Formula & Symmetry & System & Functional & Remark & Result & experimental value \\
\hline
ordered AlAs$_{0.5}$Sb$_{0.5}$ & P3m1 & - & PBEsol on HSE06 bands + SOC & - & electron mobility at 300 K (mean over directions) 3084 cm²/(V s); electron mobility at 300 K (in the basal plane) 3289 cm²/(V s); electron mobility at 300 K (along c) 2674 cm²/(V s); electron mobility at 300 K (in the strained plane, on average) 3289 cm²/(V s); electron mobility at 300 K (normal to the strained plane) 2674 cm²/(V s); hole mobility at 300 K (mean over directions) 664.5 cm²/(V s) & - \\
cubic K$_2$LiAlH$_6$ & - & - & HSE & - & computed smallest direct gap 4.041 eV & - \\
Sr$_4$NiPtCu$_2$P$_4$ & Imm2 & +1% equibiaxial strain in (001) & r²SCAN & - & volume 21 Å³ per atom & - \\
InAlPAs & Pmm2 & uniaxially strained by +1.5% along [001] & M05 & - & computed smallest direct gap 2.397 eV & - \\
AlB$_3$N$_3$As & R3m & - & r²SCAN & - & volume 9 Å³ per atom & - \\
LaYV$_2$O$_8$ & I$\bar{4}$m2 & - & LDA & - & mean electron effective mass 1.07 electron masses & - \\
half-Heusler HfPtGe & F-43m & at 10 GPa & SCAN & - & computed smallest direct gap 2.045 eV & - \\
VIrMn & P6$_3$/mmc & - & mBEEF & - & computed band gap 0.0 eV & - \\
AcSBr & P4/nmm & uniaxially strained by -1.2% along [001] & r²SCAN & - & static dielectric constant 12 & - \\
Sc$_3$In$_3$YN$_7$ & R3m & - & r²SCAN & - & volume 12 Å³ per atom & - \\
Ga$_2$AlN$_3$ & I$\bar{4}$m2 & uniaxially strained by -0.8% along [110] & GGA-PBEsol & without LO-TO splitting & highest zone-center phonon frequency 737 cm⁻¹ & - \\
Bi$_2$S$_2$Te & C2/m & - & rVV10 & doubtful: it relaxed to a cell whose proportions differ from the given one's by over 8%; without LO-TO splitting & highest zone-center phonon frequency 226 cm⁻¹ & - \\
ZrPdAgSn & F-43m & - & PBEsol+DMFT & - & computed band gap 0.0 eV & - \\
In$_2$Ga$_4$AlP$_7$ & Imm2 & uniaxially strained by +2% along [100] & GFN1-xTB (tight binding) & - & volume 23 Å³ per atom & - \\
MgCu$_2$SiS$_4$ & Pmn2$_1$ & -2.4% equibiaxial strain in (010) & HSE & - & computed smallest direct gap 3.244 eV & unstrained MgCu2SiS4 (orthorhombic, Pmn21): band gap 3.2 eV \\
LaCu$_3$ & R$\bar{3}$m & using the SrCu$_3$ cell parameters & GGA-PBEsol & - & resistivity at 300 K 38 μΩ cm & - \\